Ni3Sn7 [Im-3m, no. 229], neutral vacancy on the tin sublattice (7-fold site), 40-atom cell
functional: optPBE-vdW
remark: doubtful
density of states within about 0.4 eV of the Fermi energy: 0.561 states/eV per atom

TiTaNbRu3 [P4mm, no. 99], neutral niobium on the tantalum site, 24-atom cell
functional: DFT (PBEsol)
density of states within about 0.4 eV of the Fermi energy: 0.788 states/eV per atom

TiPt8 [I4/mmm, no. 139]
functional: OFR2
density of states within about 0.4 eV of the Fermi energy: 0.834 states/eV per atom

SrZrCu10 [Pmmm, no. 47]
functional: DFT (r2SCAN)
density of states within about 0.4 eV of the Fermi energy: 0.520 states/eV per atom

La2SbTe3 [P4/nmm]
functional: HISS
remark: doubtful
density of states within about 0.4 eV of the Fermi energy: 0.156 states/eV per atom

W3VS7Te [P1, no. 1]
functional: optB88-vdW
remark: doubtful
density of states within about 0.4 eV of the Fermi energy: 0.333 states/eV per atom

Ba6RhSb2 [P31m, no. 157], neutral vacancy on the antimony sublattice, 27-atom cell
functional: DFT (PBEsol)
density of states within about 0.4 eV of the Fermi energy: 0.944 states/eV per atom

Pt5Pd3 [P4/mmm, no. 123], neutral vacancy on the palladium sublattice (site 2 of 2), 32-atom cell
functional: DFT (PBEsol)
density of states within about 0.4 eV of the Fermi energy: 1.496 states/eV per atom